Relaxed structures from a DFT study of these cases:
- Ca on Ga's site with added H near the interface of Al2O3 on GaN(0001)
- Ca on Ga's site near the interface of Al2O3 on GaN(0001)

They can include metastable forms and reference structures, such as a clean host or a free molecule. Learned potentials proposed many of the starting structures, and made any amorphous part.

A periodic cell (Al52CaGa74H5N75O79), relaxed in r2SCAN:
286
Lattice="11.4785 0 0 -0.4415 11.47 0 -0.3313 -0.3754 23.6772" pbc="T T T"
N 7.855 5.498 0.028
N 0.79 10.087 0.027
N 8.732 2.46 0.093
N 2.524 4.008 0.056
N 10.948 4.788 0.099
N 6.955 8.552 0.138
N 6.532 0.172 0.211
N 0.331 1.688 0.173
N 4.746 6.264 0.16
N 1.681 7.062 0.236
N 3.901 9.365 0.182
N 10.041 7.833 0.283
N 9.149 10.891 0.277
Ga 5.155 1.484 0.658
Ga 2.157 2.199 0.672
Ga 10.467 3.015 0.742
Ga 7.348 3.739 0.662
Ga 4.306 4.468 0.738
Ga 2.541 10.627 0.733
Ga 8.288 0.737 0.828
Ga 1.219 5.24 0.777
Ga 9.572 6.001 0.785
Ga 6.55 6.749 0.764
Ga 3.478 7.571 0.804
Ga 0.34 8.355 0.82
Ga 5.666 9.829 0.814
Ga 10.963 11.337 0.784
Ga 8.675 9.08 0.864
N 5.181 1.443 2.645
N 2.115 2.208 2.638
N 10.491 2.982 2.69
N 7.389 3.729 2.66
N 4.305 4.49 2.699
N 1.224 5.258 2.718
N 9.605 6.01 2.731
N 6.526 6.785 2.721
N 3.439 7.559 2.735
N 5.648 9.856 2.748
N 2.536 10.621 2.697
N 10.949 11.377 2.731
N 8.272 0.7 2.752
N 0.352 8.326 2.753
N 8.712 9.084 2.78
Ga 3.427 0.941 3.319
Ga 0.355 1.722 3.303
Ga 8.722 2.488 3.349
Ga 5.635 3.214 3.321
Ga 2.547 3.977 3.344
Ga 7.836 5.497 3.347
Ga 4.76 6.271 3.348
Ga 9.152 10.88 3.34
Ga 6.497 0.187 3.354
Ga 10.94 4.755 3.368
Ga 1.678 7.034 3.368
Ga 10.049 7.798 3.359
Ga 6.95 8.565 3.393
Ga 3.869 9.351 3.353
Ga 0.796 10.104 3.391
N 6.507 0.179 5.306
N 3.42 0.944 5.271
N 0.348 1.734 5.252
N 8.74 2.468 5.31
N 5.641 3.218 5.281
N 2.544 3.977 5.303
N 10.943 4.758 5.322
N 7.843 5.507 5.297
N 4.76 6.284 5.303
N 1.68 7.022 5.303
N 10.041 7.795 5.296
N 6.965 8.58 5.336
N 3.871 9.343 5.296
N 9.135 10.87 5.286
N 0.763 10.105 5.35
Ga 11.324 -0.042 5.79
Ga 8.274 0.684 5.939
Ga 5.177 1.445 5.942
Ga 7.402 3.732 5.939
Ga 4.316 4.495 5.917
Ga 6.53 6.787 5.941
Ga 3.43 7.562 5.941
Ga 8.748 9.077 5.946
Ga 5.633 9.861 5.948
Ga 2.106 2.199 5.955
Ga 10.505 2.979 5.958
Ga 1.23 5.252 5.978
Ga 9.603 6.019 5.953
Ga 0.331 8.268 5.955
Ga 2.565 10.631 5.954
H 0.872 -0.03 7.634
N 11.35 0.127 7.772
N 0.29 8.007 7.828
N 8.33 0.661 7.898
N 5.206 1.459 7.89
N 2.107 2.174 7.931
N 10.497 3.001 7.923
N 7.412 3.721 7.889
N 4.327 4.506 7.865
N 9.56 5.975 7.903
N 6.551 6.808 7.888
N 3.43 7.567 7.897
N 8.812 9.084 7.905
N 5.678 9.867 7.896
N 2.663 10.67 7.852
N 1.24 5.177 7.951
Ga 6.53 0.195 8.538
Ga 8.739 2.455 8.533
Ga 5.645 3.23 8.5
Ga 2.602 3.944 8.546
Ga 4.777 6.3 8.484
Ga 7.01 8.605 8.507
Ga 3.895 9.374 8.521
Ga 3.46 0.911 8.587
Ga 10.903 4.771 8.573
Ga 7.824 5.5 8.557
Ga 1.687 6.966 8.553
Ga 10.06 7.707 8.573
Ga 9.195 10.864 8.564
Ga 0.336 1.816 8.659
Ca 0.78 9.892 8.807
N 5.647 3.245 10.426
N 4.801 6.315 10.409
N 7.027 8.661 10.44
N 6.521 0.238 10.486
N 8.756 2.442 10.472
N 2.62 3.958 10.514
N 7.824 5.519 10.522
N 10.099 7.736 10.546
N 3.869 9.375 10.479
N 9.29 10.876 10.5
N 3.415 0.9 10.558
N 0.361 1.634 10.639
N 10.889 4.737 10.554
N 1.708 7.014 10.563
Ga 1.241 5.2 11.012
Ga 5.658 9.912 11.045
N 0.837 9.971 10.98
Ga 7.404 3.705 11.054
Ga 4.397 4.55 11.068
Ga 6.532 6.866 11.07
Ga 3.503 7.582 11.076
Ga 8.816 9.099 11.09
Ga 8.315 0.654 11.158
Ga 5.173 1.507 11.16
Ga 2.151 2.198 11.228
Ga 10.482 2.928 11.156
Ga 9.543 6.008 11.279
Ga 2.578 10.597 11.322
Ga 0.358 8.188 11.376
Ga -0.484 11.27 11.427
H 8.382 0.565 12.69
O 1.098 5.03 12.846
O 6.619 7.393 12.833
O 4.847 1.91 12.934
O 7.334 3.359 12.876
O 4.787 4.765 12.915
O 3.91 7.506 12.882
O 9.111 8.987 12.93
O 5.371 9.992 12.867
O 1.841 2.449 13.07
O 10.397 2.997 13.091
O 9.05 6.137 13.14
O 2.602 10.878 13.195
O 0.217 7.838 13.257
O -0.33 10.836 13.261
Al 5.614 3.293 13.743
Al 8.176 7.692 13.669
Al 0.503 3.596 13.801
Al 5.328 8.375 13.803
Al 8.73 2.896 13.902
Al 4.052 6.063 13.908
Al 4.233 10.886 13.946
Al 0.849 6.362 13.982
Al 10.579 9.238 14.131
Al 1.155 11.175 14.397
Al 2.817 2.423 14.577
O 8.654 1.316 14.752
O -0.294 5.222 14.839
O 2.459 6.182 14.756
Al 9.341 5.734 14.921
O 6.984 8.623 14.859
O 5.526 0.485 15.035
O 4.126 3.59 15.005
O 4.305 9.416 14.978
O 5.104 6.849 15.057
O 9.629 7.627 15.119
O 6.659 2.978 15.228
O 8.974 4.017 15.194
O 0.446 0.798 15.293
O 3.019 0.797 15.304
O 0.722 9.632 15.267
O 9.442 10.251 15.288
Al 10.165 0.513 15.387
O 1.343 3.179 15.375
Al 7.024 1.179 15.605
O 7.54 5.943 15.675
Al 7.947 9.648 15.972
Al 6.509 7.319 16.132
Al 7.455 4.226 16.295
Al 4.484 0.865 16.519
Al 2.452 6.512 16.495
Al -0.134 5.098 16.64
O 7.222 11.096 16.576
Al 0.617 2.016 16.684
Al 4.336 3.971 16.736
Al 4.092 9.175 16.665
O 10.293 1.51 16.843
O 0.757 6.566 16.827
O 2.619 8.228 16.848
Al 0.979 9.057 16.905
O 9.75 5.833 16.984
Al 9.607 7.615 17.029
O 7.958 8.275 17.106
O 6.139 1.467 17.22
O 3.802 2.389 17.312
O 5.913 4.533 17.372
O 3.215 5.223 17.418
O 5.333 8.056 17.352
O 0.045 3.608 17.535
O 10.764 8.891 17.452
O 3.984 10.765 17.468
O 8.487 3.839 17.785
Al 7.113 0.373 18.092
Al 9.499 2.459 18.055
O 1.487 1.436 18.182
O 1.552 9.853 18.478
Al 9.056 5.372 18.712
O 8.464 1.181 18.78
Al 3.291 2.33 19.001
O 9.686 7.227 19.026
Al 5.069 7.68 19.065
Al 10.262 9.307 19.125
Al 1.525 -0.02 19.214
Al 5.886 4.644 19.202
O 5.894 10.792 19.265
O -0.639 11.027 19.304
Al 0.306 3.466 19.39
O 2.137 3.695 19.383
Al 2.917 5.336 19.375
O 4.639 6.016 19.42
O 1.653 6.651 19.439
O 3.742 8.812 19.428
O 8.674 10.127 19.355
Al 4.082 10.651 19.366
O 10.533 2.211 19.502
O 10.691 4.961 19.486
O 3.391 0.6 19.603
Al 9.852 0.501 19.68
O 4.81 3.275 19.679
O 7.524 5.22 19.709
Al 1.938 8.451 19.654
Al -0.206 6.675 19.833
O 6.497 8.093 19.936
Al 7.107 9.687 19.864
O 0.109 8.511 20.089
O 1.573 -0.283 21.136
O 6.723 2.079 21.333
O 0.523 3.607 21.31
O 3.03 5.159 21.302
O 3.972 10.62 21.326
O 9.319 0.631 21.412
O 3.395 2.286 21.534
O 5.797 4.775 21.529
O 2.035 8.646 21.472
Al 5.236 2.94 21.55
O 8.948 3.859 21.57
Al 7.593 5.135 21.649
O 10.789 6.329 21.569
O 7.234 9.759 21.633
Al 3.16 0.456 21.67
O 8.018 6.922 21.723
O 4.825 7.643 21.737
O 10.016 9.267 21.735
Al 2.228 3.65 21.842
Al 0.469 9.589 21.762
Al 8.338 2.135 21.885
Al 10.597 4.522 21.891
Al 6.626 8.068 21.882
Al 4.472 5.899 21.979
Al 3.661 9.002 22.007
Al 9.623 7.53 22.138
Al 8.756 10.48 22.138
H -0.025 1.288 22.828
H 6.231 -0.235 22.867
H 1.347 6.715 22.893
N 3.088 0.51 23.637
N 5.254 2.865 23.635

A periodic cell (Al52CaGa74H5N75O79, charge +1, net moment 1 μB), relaxed in r2SCAN:
286
Lattice="11.4785 0 0 -0.4415 11.47 0 -0.3313 -0.3754 23.6772" pbc="T T T"
N 7.859 5.5 0.032
N 0.791 10.09 0.033
N 8.737 2.462 0.099
N 2.524 4.01 0.066
N 10.95 4.789 0.107
N 6.962 8.553 0.141
N 6.539 0.175 0.213
N 0.332 1.69 0.176
N 4.75 6.264 0.156
N 1.681 7.064 0.239
N 3.904 9.368 0.186
N 10.044 7.835 0.287
N 9.152 10.892 0.279
Ga 5.162 1.487 0.65
Ga 2.154 2.201 0.674
Ga 10.471 3.015 0.748
Ga 7.353 3.741 0.658
Ga 4.309 4.471 0.734
Ga 2.541 10.628 0.732
Ga 8.297 0.738 0.833
Ga 1.219 5.244 0.779
Ga 9.574 6.004 0.785
Ga 6.554 6.751 0.758
Ga 3.482 7.569 0.793
Ga 0.341 8.359 0.82
Ga 5.674 9.832 0.805
Ga 10.964 11.34 0.783
Ga 8.682 9.085 0.868
N 5.193 1.447 2.644
N 2.109 2.211 2.646
N 10.499 2.978 2.703
N 7.398 3.732 2.663
N 4.307 4.491 2.701
N 1.226 5.263 2.725
N 9.612 6.014 2.737
N 6.531 6.787 2.721
N 3.441 7.555 2.731
N 5.659 9.858 2.744
N 2.538 10.622 2.712
N 10.952 11.379 2.733
N 8.283 0.698 2.763
N 0.355 8.331 2.761
N 8.723 9.091 2.788
Ga 3.436 0.956 3.296
Ga 0.354 1.709 3.331
Ga 5.644 3.22 3.311
Ga 2.549 3.979 3.341
Ga 7.843 5.499 3.345
Ga 4.767 6.27 3.342
Ga 3.885 9.343 3.325
Ga 6.508 0.188 3.351
Ga 8.728 2.487 3.355
Ga 10.942 4.752 3.371
Ga 1.679 7.039 3.367
Ga 10.053 7.8 3.364
Ga 6.963 8.565 3.386
Ga 0.781 10.11 3.389
Ga 9.169 10.885 3.372
N 6.508 0.181 5.309
N 3.431 0.961 5.257
N 0.35 1.717 5.284
N 8.741 2.469 5.316
N 5.649 3.235 5.277
N 2.544 3.982 5.307
N 10.944 4.756 5.328
N 7.85 5.515 5.299
N 4.764 6.288 5.302
N 1.68 7.027 5.312
N 10.05 7.8 5.308
N 6.978 8.578 5.333
N 3.888 9.338 5.279
N 9.161 10.879 5.313
N 0.762 10.101 5.372
Ga 2.553 10.629 5.79
Ga 5.194 1.473 5.923
Ga 7.413 3.742 5.941
Ga 4.315 4.501 5.915
Ga 6.535 6.79 5.942
Ga 3.435 7.56 5.932
Ga 5.659 9.854 5.933
Ga 11.342 -0.039 5.968
Ga 8.282 0.684 5.954
Ga 2.1 2.204 5.955
Ga 10.506 2.974 5.97
Ga 1.226 5.254 5.978
Ga 9.607 6.025 5.96
Ga 0.329 8.267 5.966
Ga 8.755 9.091 5.962
H 3.901 11.041 7.417
N 2.979 10.754 7.738
N 11.265 0.064 7.864
N 8.269 0.681 7.907
N 5.202 1.484 7.889
N 2.088 2.197 7.929
N 10.502 2.996 7.93
N 7.422 3.745 7.889
N 4.316 4.503 7.864
N 9.585 6.007 7.909
N 6.546 6.81 7.889
N 3.427 7.552 7.892
N 0.32 8.108 7.866
N 8.796 9.091 7.915
N 5.688 9.864 7.899
N 1.227 5.218 7.95
Ga 8.74 2.456 8.537
Ga 5.663 3.255 8.504
Ga 4.782 6.28 8.49
Ga 7.029 8.601 8.516
Ga 6.529 0.208 8.568
Ga 3.464 1.068 8.647
Ga 0.311 1.71 8.631
Ga 2.578 3.974 8.552
Ga 10.901 4.766 8.583
Ga 7.843 5.521 8.563
Ga 1.677 7.001 8.583
Ga 10.077 7.76 8.59
Ga 3.983 9.254 8.586
Ca 0.939 10.135 8.56
Ga 9.188 10.9 8.574
N 5.636 3.249 10.426
N 4.787 6.315 10.411
N 7.003 8.658 10.446
N 6.489 0.241 10.506
N 8.741 2.446 10.475
N 2.606 3.963 10.512
N 7.816 5.526 10.522
N 10.079 7.741 10.548
N 3.854 9.362 10.496
N 9.227 10.884 10.527
N 3.393 0.913 10.566
N 0.347 1.636 10.633
N 10.877 4.742 10.556
N 1.701 7.013 10.567
N 0.816 9.989 10.814
Ga 1.223 5.204 11.022
Ga 7.397 3.715 11.06
Ga 4.383 4.55 11.079
Ga 6.519 6.863 11.081
Ga 3.486 7.564 11.109
Ga 8.791 9.106 11.102
Ga 5.654 9.913 11.074
Ga 8.288 0.666 11.184
Ga 5.162 1.52 11.186
Ga 2.114 2.212 11.241
Ga 10.471 2.928 11.153
Ga 9.535 6.016 11.29
Ga 0.342 8.216 11.319
Ga 2.545 10.595 11.302
Ga -0.516 11.272 11.356
H 8.31 0.606 12.716
O 1.098 5.032 12.85
O 6.602 7.387 12.838
O 4.811 1.942 12.941
O 7.32 3.369 12.878
O 4.779 4.778 12.913
O 3.891 7.496 12.9
O 9.092 8.972 12.931
O 5.351 9.98 12.881
O 1.828 2.459 13.074
O 10.386 3.005 13.085
O 9.039 6.131 13.142
O 0.222 7.848 13.214
O -0.282 10.774 13.174
O 2.589 10.862 13.161
Al 8.159 7.68 13.678
Al 5.604 3.313 13.752
Al 0.488 3.603 13.812
Al 5.313 8.361 13.822
Al 8.721 2.901 13.899
Al 4.031 6.051 13.934
Al 0.838 6.374 13.971
Al 4.207 10.87 13.958
Al 10.574 9.216 14.111
Al 1.141 11.174 14.367
Al 2.814 2.43 14.576
O 8.642 1.326 14.756
O -0.298 5.224 14.834
O 2.435 6.192 14.773
Al 9.335 5.733 14.927
O 6.972 8.618 14.862
O 5.516 0.483 15.023
O 4.11 3.621 15
O 4.279 9.406 14.987
O 5.095 6.845 15.065
O 9.641 7.627 15.113
O 0.409 0.805 15.221
O 6.644 2.983 15.232
O 8.973 4.013 15.196
O 9.436 10.249 15.25
O 3.009 0.785 15.276
O 0.715 9.643 15.256
Al 10.136 0.509 15.39
O 1.335 3.175 15.383
Al 7.012 1.179 15.603
O 7.534 5.942 15.66
Al 7.949 9.644 15.964
Al 6.505 7.315 16.14
Al 7.455 4.225 16.299
Al 4.481 0.856 16.515
Al 2.423 6.504 16.518
Al -0.155 5.071 16.64
O 7.233 11.098 16.569
Al 0.606 1.992 16.666
Al 4.339 3.979 16.736
Al 4.075 9.164 16.677
O 10.301 1.461 16.86
O 0.739 6.519 16.876
O 2.59 8.226 16.855
Al 0.976 9.1 16.906
O 9.732 5.827 16.972
Al 9.617 7.612 17.032
O 7.964 8.271 17.098
O 6.134 1.454 17.215
O 3.802 2.389 17.29
O 5.916 4.54 17.373
O 3.22 5.225 17.427
O 5.326 8.052 17.357
O 10.765 8.904 17.445
O -0.008 3.572 17.53
O 3.971 10.762 17.465
O 8.489 3.83 17.785
Al 7.125 0.377 18.09
O 1.496 1.416 18.148
Al 9.528 2.464 18.05
O 1.553 9.864 18.484
Al 9.054 5.368 18.706
O 8.47 1.191 18.778
Al 3.286 2.33 18.978
O 9.693 7.227 19.013
Al 5.067 7.68 19.072
Al 10.263 9.31 19.123
Al 1.523 -0.014 19.217
Al 5.886 4.645 19.203
O 5.894 10.796 19.258
O -0.638 11.027 19.312
Al 0.301 3.467 19.395
O 2.127 3.688 19.368
Al 2.917 5.33 19.378
O 4.64 6.017 19.434
O 3.742 8.816 19.43
O 8.674 10.128 19.357
Al 4.082 10.658 19.364
O 10.543 2.203 19.514
O 10.693 4.961 19.477
O 1.662 6.651 19.452
O 3.389 0.609 19.605
Al 9.851 0.503 19.682
O 4.802 3.276 19.671
O 7.526 5.22 19.708
Al 1.938 8.452 19.654
Al -0.201 6.673 19.824
O 6.498 8.096 19.939
Al 7.105 9.691 19.865
O 0.109 8.512 20.085
O 1.573 -0.276 21.142
O 6.722 2.079 21.34
O 0.526 3.613 21.315
O 3.031 5.15 21.304
O 3.973 10.627 21.327
O 9.318 0.632 21.415
Al 5.234 2.94 21.543
O 5.801 4.771 21.528
O 2.034 8.652 21.475
O 3.4 2.289 21.55
O 8.951 3.86 21.575
Al 7.597 5.135 21.642
O 10.789 6.328 21.566
O 7.233 9.762 21.636
Al 3.161 0.461 21.669
O 8.02 6.922 21.726
O 4.826 7.647 21.742
O 10.02 9.267 21.741
Al 2.229 3.648 21.849
Al 0.469 9.594 21.759
Al 8.34 2.135 21.885
Al 10.599 4.524 21.895
Al 6.629 8.07 21.879
Al 4.475 5.9 21.967
Al 3.661 9.007 22.005
Al 9.626 7.53 22.137
Al 8.757 10.48 22.137
H -0.026 1.29 22.832
H 6.246 -0.229 22.869
H 1.341 6.717 22.896
N 3.09 0.512 23.647
N 5.259 2.868 23.641

A periodic cell (Al52CaGa74H5N75O79, charge +1, net moment 1 μB), relaxed in r2SCAN:
286
Lattice="11.4785 0 0 -0.4415 11.47 0 -0.3313 -0.3754 23.6772" pbc="T T T"
N 7.862 5.503 0.033
N 0.795 10.092 0.029
N 8.739 2.465 0.102
N 2.528 4.014 0.056
N 10.953 4.792 0.115
N 6.965 8.555 0.141
N 6.541 0.177 0.209
N 0.333 1.694 0.172
N 4.751 6.268 0.163
N 1.683 7.067 0.239
N 3.907 9.368 0.184
N 10.047 7.838 0.288
N 9.154 10.894 0.279
Ga 5.164 1.489 0.648
Ga 2.155 2.206 0.671
Ga 7.355 3.745 0.664
Ga 4.31 4.472 0.737
Ga 2.545 10.632 0.73
Ga 8.298 0.74 0.835
Ga 10.473 3.017 0.754
Ga 1.225 5.248 0.784
Ga 9.577 6.01 0.795
Ga 6.557 6.754 0.765
Ga 3.481 7.572 0.802
Ga 0.344 8.362 0.824
Ga 5.676 9.834 0.806
Ga 10.967 11.344 0.783
Ga 8.685 9.087 0.874
N 5.192 1.454 2.638
N 2.109 2.22 2.64
N 10.497 2.987 2.703
N 7.394 3.74 2.664
N 4.306 4.495 2.702
N 1.227 5.274 2.727
N 9.612 6.025 2.744
N 6.53 6.794 2.725
N 3.438 7.561 2.737
N 5.661 9.863 2.741
N 2.544 10.631 2.701
N 10.953 11.386 2.726
N 8.283 0.704 2.761
N 0.357 8.339 2.76
N 8.724 9.095 2.793
Ga 6.505 0.193 3.345
Ga 3.434 0.964 3.286
Ga 0.351 1.716 3.324
Ga 5.641 3.224 3.315
Ga 2.545 3.988 3.342
Ga 7.841 5.507 3.348
Ga 4.764 6.276 3.344
Ga 3.885 9.351 3.323
Ga 8.725 2.495 3.35
Ga 10.942 4.762 3.371
Ga 1.675 7.051 3.379
Ga 10.06 7.812 3.376
Ga 6.962 8.573 3.391
Ga 0.789 10.121 3.385
Ga 9.171 10.892 3.368
N 6.505 0.187 5.301
N 3.429 0.982 5.25
N 0.343 1.727 5.274
N 8.734 2.48 5.311
N 5.641 3.231 5.283
N 2.535 3.994 5.307
N 10.941 4.768 5.327
N 7.848 5.523 5.303
N 4.761 6.292 5.304
N 1.671 7.049 5.327
N 10.065 7.819 5.325
N 6.974 8.587 5.338
N 3.895 9.343 5.276
N 0.795 10.129 5.345
N 9.163 10.887 5.309
Ga 2.603 10.664 5.793
Ga 11.364 -0.045 5.941
Ga 8.278 0.692 5.932
Ga 5.184 1.459 5.924
Ga 2.089 2.215 5.939
Ga 7.402 3.747 5.934
Ga 4.309 4.503 5.91
Ga 6.531 6.797 5.938
Ga 3.434 7.566 5.933
Ga 5.649 9.868 5.936
Ga 10.499 2.984 5.953
Ga 1.222 5.272 5.976
Ga 9.608 6.037 5.95
Ga 0.346 8.322 5.987
Ga 8.754 9.101 5.953
H 1.941 9.88 7.645
N 11.209 0.093 7.827
N 2.671 10.579 7.793
N 8.215 0.702 7.893
N 5.118 1.428 7.884
N 2.066 2.184 7.92
N 10.474 3.021 7.921
N 7.38 3.739 7.888
N 4.299 4.5 7.86
N 9.577 6.024 7.907
N 6.535 6.811 7.889
N 3.428 7.564 7.899
N 0.348 8.24 7.912
N 8.781 9.102 7.918
N 5.668 9.869 7.896
N 1.219 5.241 7.958
Ga 6.474 0.203 8.54
Ga 8.711 2.469 8.514
Ga 5.612 3.221 8.486
Ga 2.561 3.967 8.532
Ga 7.826 5.519 8.546
Ga 4.767 6.282 8.479
Ga 7.008 8.601 8.504
Ga 3.955 9.308 8.545
Ga 9.114 10.932 8.518
Ga 3.381 0.939 8.573
Ga 0.276 1.737 8.576
Ga 10.892 4.782 8.568
Ga 1.665 7.04 8.57
Ga 10.076 7.767 8.561
Ca 0.507 10.2 8.998
N 5.616 3.232 10.414
N 4.78 6.308 10.407
N 7.005 8.655 10.442
N 6.474 0.236 10.494
N 3.361 0.87 10.534
N 8.729 2.442 10.459
N 2.597 3.951 10.501
N 7.808 5.516 10.516
N 10.086 7.742 10.545
N 3.841 9.367 10.49
N 9.245 10.873 10.504
N 0.328 1.627 10.62
N 10.873 4.745 10.552
N 1.692 7.018 10.584
Ga 7.377 3.703 11.04
Ga 1.224 5.191 11.013
Ga 10.452 2.942 11.131
Ga 4.374 4.541 11.062
Ga 6.515 6.856 11.067
Ga 3.49 7.563 11.097
Ga 8.791 9.096 11.097
Ga 5.654 9.905 11.055
Ga 8.266 0.669 11.154
Ga 5.134 1.508 11.157
Ga 2.111 2.198 11.208
N 0.788 9.978 11.191
Ga 9.521 6.001 11.277
Ga 0.314 8.107 11.414
Ga 2.617 10.599 11.37
Ga 11.301 -0.089 11.453
H 8.355 0.571 12.686
O 1.094 5.002 12.847
O 6.617 7.375 12.829
O 4.783 1.923 12.926
O 7.309 3.339 12.86
O 4.781 4.759 12.904
O 3.91 7.502 12.893
O 9.125 8.963 12.931
O 5.378 9.974 12.872
O 1.826 2.414 13.045
O 10.381 2.977 13.071
O 9.057 6.128 13.144
O -0.226 10.744 13.18
O 2.631 10.854 13.216
O 0.223 7.794 13.278
Al 5.599 3.288 13.741
Al 8.172 7.672 13.667
Al 0.492 3.561 13.795
Al 5.338 8.353 13.814
Al 8.712 2.893 13.89
Al 4.061 6.049 13.912
Al 0.86 6.317 14.004
Al 4.261 10.858 13.968
Al 10.578 9.155 14.175
Al 1.191 11.157 14.438
Al 2.834 2.401 14.537
O 8.64 1.315 14.746
O 2.473 6.154 14.758
O -0.287 5.189 14.85
Al 9.35 5.723 14.934
O 6.993 8.61 14.851
O 5.515 0.501 15.031
O 4.124 3.579 14.998
O 4.333 9.403 14.996
O 5.114 6.835 15.058
O 9.65 7.631 15.122
O 0.402 0.776 15.213
O 6.652 2.977 15.22
O 8.963 4.01 15.18
O 9.445 10.253 15.245
O 2.999 0.779 15.308
O 1.357 3.139 15.345
O 0.715 9.608 15.269
Al 10.129 0.517 15.409
Al 7.017 1.183 15.607
O 7.551 5.945 15.671
Al 7.956 9.641 15.957
Al 6.516 7.313 16.14
Al 7.452 4.224 16.289
Al 4.482 0.862 16.533
Al 2.469 6.511 16.492
O 7.24 11.096 16.561
Al 0.631 2.009 16.659
Al 4.333 3.964 16.732
Al -0.12 5.114 16.655
Al 4.106 9.171 16.686
O 10.309 1.526 16.833
O 0.757 6.613 16.778
O 2.638 8.222 16.838
Al 0.975 9.001 16.907
O 9.755 5.83 16.969
Al 9.604 7.61 17.055
O 7.96 8.276 17.096
O 6.148 1.456 17.22
O 3.81 2.384 17.317
O 5.913 4.531 17.363
O 3.206 5.212 17.414
O 5.344 8.045 17.359
O 10.751 8.9 17.448
O 0.091 3.616 17.52
O 3.99 10.763 17.471
O 8.494 3.837 17.774
Al 7.127 0.362 18.089
O 1.49 1.397 18.131
Al 9.502 2.457 18.054
O 1.549 9.829 18.468
Al 9.059 5.365 18.71
O 8.478 1.175 18.769
Al 3.327 2.332 19.019
O 9.683 7.216 19.011
Al 5.075 7.675 19.075
Al 10.272 9.32 19.128
Al 1.536 -0.03 19.192
Al 5.894 4.643 19.199
O 5.903 10.786 19.261
O -0.631 11.031 19.307
Al 0.317 3.472 19.383
O 2.15 3.679 19.386
Al 2.92 5.33 19.378
O 4.642 6.009 19.412
O 1.652 6.644 19.422
O 3.746 8.809 19.424
O 8.68 10.128 19.352
Al 4.092 10.648 19.376
O 10.545 2.216 19.49
O 10.705 4.965 19.454
O 3.395 0.596 19.594
Al 9.863 0.507 19.686
O 4.831 3.27 19.68
O 7.531 5.214 19.706
Al 1.94 8.445 19.657
Al -0.209 6.671 19.834
O 6.506 8.089 19.938
Al 7.117 9.683 19.868
O 0.107 8.502 20.086
O 1.582 -0.289 21.128
O 6.733 2.078 21.339
O 0.526 3.619 21.306
O 3.035 5.16 21.299
O 3.976 10.619 21.324
O 9.328 0.635 21.413
O 3.402 2.287 21.527
O 5.805 4.778 21.53
O 2.038 8.639 21.472
Al 5.249 2.943 21.559
O 8.957 3.86 21.573
O 10.783 6.321 21.565
O 7.241 9.761 21.635
Al 3.161 0.456 21.67
Al 7.601 5.137 21.653
O 8.024 6.923 21.723
O 4.83 7.644 21.735
O 10.023 9.268 21.735
Al 2.232 3.651 21.84
Al 0.474 9.591 21.764
Al 8.347 2.137 21.895
Al 10.603 4.519 21.912
Al 6.633 8.069 21.886
Al 4.477 5.9 21.982
Al 3.664 9.001 22.009
Al 9.627 7.532 22.143
Al 8.762 10.482 22.14
H -0.028 1.297 22.828
H 6.248 -0.227 22.866
H 1.347 6.721 22.896
N 3.092 0.517 23.638
N 5.26 2.872 23.635
